Si on the Ge site paired with Al on the Ge site (Si_Ge–Al_Ge) in quartz-type germanium dioxide (charge -1, atom: O with 1 Si at 1.59 Å and 1 Al at 1.74 Å, 1.6 Å from the defect) was studied in HSE06 ΔSCF on r²SCAN geometries (remark: such values missed their lab check), where its O 1s core-electron binding energy shift (ΔCEBE) relative to the pristine lattice equals -1.69 eV. An O atom (of a hydroxyl; neighbours Ga at 1.88 Å (which has 5 O), Ga at 2.07 Å (5 O); H at 0.989 Å; 0.99 Å from the defect) at interstitial H (charge -1; as a hydroxyl; nearest metals Ga at 2.3 Å, Ga at 2.6 Å, Ga at 2.7 Å, Zn at 3.0 Å and Ga at 3.2 Å) in amorphous Ga-Zn oxide (Ga:Zn = 5:1) was studied in HSE06 ΔSCF on r²SCAN geometries (remark: a learned potential made the glass; metals trap two of the electrons; includes a lasting rearrangement of the glass; without the cell's charged background, about 0.2 eV higher per unit of positive charge), where its O 1s binding energy relative to the average for oxygen in the defect-free film equals 0.58 eV. Within PBEsol ΔSCF on HSE06 geometries, an added O atom (bonded to 2 Al at 1.80 to 1.86 Å and 1 Ga at 2.02 Å; 0.6 Å into the amorphous Al2O3 from the interface) at interstitial O (charge -2; 0.6 Å into the amorphous Al2O3 from the interface) in a stack of bilayer of a-Al2O3 on top of a-InGaZn4O7 (remark: atoms' shifts narrowly missed their lab check; one small model of the interface; includes a wider rearrangement of the stack) is found to have a core-level shift (CLS) of O 1s from its mean binding energy inside the pristine (defect-free) amorphous Al2O3 of -1.53 eV, an O 1s initial-state shift with respect to the average binding energy in the interior of the amorphous Al2O3 without the defect of -1.05 eV and an O 1s binding energy shift arising from final-state effects, relative to the average line inside the amorphous Al2O3 in the absence of the defect of -0.48 eV. Within LAK ΔSCF on r²SCAN geometries, an O atom (neighbours Ga at 1.86 Å (which has 4 O), Ga at 1.89 Å (4 O), In at 2.17 Å (7 O); 3.36 Å from the defect) at an O vacancy (charge +2; the missing O was bonded to 1 Ga and 2 Zn; nearest metals Zn at 2.3 Å, Zn at 2.4 Å, Zn at 2.9 Å, Ga at 3.0 Å and Ga at 3.1 Å) in amorphous indium gallium zinc oxide with an atomic ratio of In:Ga:Zn = 1:3:6 (remark: not checked against measurements; a learned potential made the glass; includes a lasting rearrangement of the glass; without the cell's charged background, about 0.2 eV higher per unit of positive charge) is found to have an O 1s binding energy relative to the average for oxygen in the defect-free film of 0.62 eV. Within r²SCAN ΔSCF on HSE06 geometries, an O atom (bonded to 2 Si at 1.62 to 1.63 Å and 1 Zr at 2.73 Å; 3.8 Å from the defect's centre; 0.7 Å into the amorphous SiO2 from the interface) at interstitial H (charge -1; 0.4 Å into the amorphous SiO2 from the interface) in a stack of amorphous ZrO2 on amorphous SiO2 (remark: atoms' shifts narrowly missed their lab check; one small model of the interface; includes a wider rearrangement of the stack; includes this model's interface dipole) is found to have a core-level shift (CLS) of O 1s from its mean binding energy inside the pristine (defect-free) amorphous ZrO2 of 1.64 eV. An O atom (bonded to 3 Al at 1.76 to 1.82 Å; 2.6 Å from the defect's centre; 2.9 Å into the amorphous Al2O3 from the interface) at an O vacancy (charge 0; 5.2 Å into the amorphous Al2O3 from the interface) in a stack of bilayer of a-Al2O3 on top of a-SiO2 was studied in PBEsol ΔSCF on HSE06 geometries (remark: atoms' shifts narrowly missed their lab check; one small model of the interface), where its O 1s core-level shift (CLS) referenced to the same atom in the defect-free cell equals 0.04 eV, its O 1s chemical shift due to initial-state effects, relative to the same atom in the defect-free system equals 0.28 eV and its ΔEB^final(O 1s), screening term only, vs. the same atom without the defect equals -0.24 eV. Within r²SCAN ΔSCF on HSE06 geometries, an O atom (bonded to 1 Si at 1.72 Å and 2 Al at 1.87 to 1.96 Å; 2.3 Å from the defect's centre; 0.9 Å into the amorphous Al2O3 from the interface at the Si face (0001) of 4H-SiC) at an O vacancy (charge 0; 2.9 Å into the amorphous Al2O3 from the interface at the Si face (0001) of 4H-SiC) in a stack of 4H-SiC(0001) with an overlayer of Al2O3 (remark: atoms' shifts narrowly missed their lab check; one small model of the interface) is found to have an O 1s core-level shift (CLS) referenced to the same atom in the defect-free cell of 0.11 eV. Within PBEsol ΔSCF on HSE06+D3(BJ) geometries, an O atom (bonded to 3 Hf at 1.97 to 2.23 Å; 3.8 Å from the defect's centre; 4.2 Å into the amorphous HfO2 from the interface) at an O vacancy with added F (charge +1; 1.0 Å into the amorphous HfO2 from the interface) in a stack of amorphous HfO2 on monolayer MoS2 (remark: atoms' shifts narrowly missed their lab check; one small model of the interface) is found to have an O 1s core-level shift (CLS) referenced to the same atom in the defect-free cell of 0.41 eV, an O 1s chemical shift due to initial-state effects, relative to the same atom in the defect-free system of 0.38 eV and a ΔEB^final(O 1s), screening term only, vs. the same atom without the defect of 0.03 eV. Within r²SCAN ΔSCF on r²SCAN+rVV10 geometries, an O atom (in C5HF6O2; bonded to C, and to Hf of the surface) of reacted hexafluoroacetylacetone (enol) (split into C5HF6O2 (on Hf) and H (on O)) on hydroxylated monoclinic HfO2(001), with 7.6 bridging OH per nm² (coverage 0.95 per nm²) (remark: not checked against measurements; other products may be lower) is found to have a core-level O 1s binding-energy shift relative to O bonded to C in gaseous Hhfac of -1.87 eV, an initial-state part of the O 1s shift (relative to O bonded to C in gaseous Hhfac) of -0.59 eV and an O 1s CLS, final-state (screening) term, relative to O bonded to C in gaseous Hhfac of -1.28 eV. Within PBEsol ΔSCF on r²SCAN+rVV10 geometries, an O atom (bonded to C and Hf; one of 2 alike) of intact adsorbed Hf(OtBu)4 on bare Cu(111) slab (0.67 nm⁻² coverage) (remark: not checked against measurements) is found to have a core-level O 1s binding-energy shift (relative to O bonded to C and Hf in gaseous Hf(OtBu)4, after adding the adsorbate-free surface's work function) of -0.36 eV. An O atom (neighbours Ga at 1.88 Å (which has 4 O), Ga at 1.92 Å (3 O), Ga at 2.01 Å (5 O); 2.69 Å from the defect) at an O vacancy holding one H (charge -1; as H on metal; the missing O was bonded to 2 In and 1 Ga; nearest metals In at 1.9 Å, In at 1.9 Å, Ga at 1.9 Å, In at 3.3 Å and Ga at 3.5 Å) in a-InGaO (In:Ga = 1:2) was studied in LAK ΔSCF on r²SCAN geometries (remark: not checked against measurements; a learned potential made the glass; metals trap two of the electrons, and in HSE06 such forms are almost never as stable as charge +1; without the cell's charged background, about 0.2 eV higher per unit of positive charge), where its O 1s binding energy relative to the average for oxygen in the defect-free film equals 0.26 eV. Within r²SCAN ΔSCF, C on the N site paired with Al on the Si site (C_N–Al_Si) in sinoite (disilicon dinitride oxide) (charge 0, atom: O with 1 Si at 1.59 Å and 1 Al at 1.69 Å, 1.7 Å from the defect) (remark: such values missed their lab check) is found to have an O 1s core-electron binding energy shift (ΔCEBE) relative to the pristine lattice of -1.12 eV, an initial-state term of ΔEB(O 1s) (defective minus perfect crystal) of -0.96 eV and a core-hole screening component of the oxygen 1s XPS chemical shift vs. the defect-free crystal of -0.16 eV.